Calculated properties

[r²SCAN] Ti₂VWMn₄ (space group R3̄m, no. 166) (remark: doubtful): magnetic moment per atom = 0.08 μB/atom
[GGA-PBEsol] TiMo₂ (space group Fmmm, no. 69), (010)-plane biaxial strain: +1.5%: D(E) averaged from about 0.2 eV below to about 0.2 eV above E_F = 1.072 states/eV per atom, Fermi-surface average of v_F = 4.491 10⁵ m/s, E_strained − E_unstrained = 6.499 meV/atom, mean biaxial stress (tension positive) = 4.698 GPa
[GGA-PBE] AgCuSn (space group I4/mmm): formation energy from the elements = 0.04 eV per atom
[GGA-PBE] LiTiCo₆C₂ (space group P4/mmm, no. 123): D(E) averaged from about 0.2 eV below to about 0.2 eV above E_F = 0.613 states/eV per atom, spin polarisation in the vicinity of the Fermi level = -49.95 %, maximum local spin moment = 0.607 μB